Li2TlI3 (P-4m2, tetragonal)
functional: PBE0
calculated electronic band gap: 4.33 eV